Calculated properties

clean, distorted cubic TaN(100) surface, F atom (bonded to Ta of the surface) of adsorbed atomic F, coverage 0.65 × 10¹⁴ cm⁻² by r²SCAN on r²SCAN+rVV10 geometries (remark: the thin slab distorts; the surface is metastable, as it has a lower form) => Bader charge of F (ground state) -0.70 e, Bader charge of F (with the core hole, counting its charge) -0.01 e, adsorbate's gain of Bader electrons with the core hole (which overstates the charge transfer) 0.31
hydroxylated bixbyite In2O3(111), with 3.4 bridging OH per nm², F atom (in F5Mo; bonded to Mo; accepting an H bond from O; one of 4 alike) of reacted MoF6 (split into F5MoO (with O from the slab, on In) and F (on In)), coverage 0.56 per nm² by r²SCAN on r²SCAN+rVV10 geometries (remark: other products may be lower) => Bader charge of F (ground state) -0.60 e, range of the initial-state F 1s shifts over the like atoms (highest less lowest) 0.12 eV